Simulation summary

compound; space group; case; functional; remark; result
Ca2NF; Fd-3m; (001) slab, 12.3 Å thick film; HSE06; -; theoretical bandgap 2.12 eV
TiCoAl; P63/mmc; (10-10) surface, 10.8 Å film; SevenNet-l3i5 (machine-learned potential); -; E_surf 2.31 J/m2
In5S8; I-4m2; neutral sulfur-site vacancy (3-fold site), 26-atom simulation cell; r²SCAN; -; density of states within about 0.4 eV of the Fermi energy 0.021 states/eV per atom
MgAuIn; F-43m; tin-on-indium substitution, on 1 of 16 sublattice sites; optB88-vdW; doubtful: it includes the strain energy of another functional's geometry; energy of substitution -0.18 eV
V2SiO5; I41/amd; -; PBEsol; doubtful: the moment doesn't fit the electron count, so bands are partly filled on this k-mesh; "density of states within about 0.4 eV of the Fermi energy 0.609 states/eV per atom; spin polarization near E_F 77.61 %; largest local spin magnetic moment μ_spin 1.387 μB"
InAlS3; Cmc21; isolated sheet, number of layers: 2; r2SCAN+rVV10; -; conduction band minimum below the vacuum level 4.52 eV
In2MnZr2S6; C2/m; neutral interstitial copper, supercell size: 33 atoms, reference: pure elements; r²SCAN; not the ground state; formation energy 1.05 eV
ordered In0.6Ga0.4Te0.6Se0.4; I4/mmm; -; r²SCAN; -; wavenumber of the lowest-lying optical phonon at the Brillouin zone centre (negative if imaginary) 25.73 cm⁻¹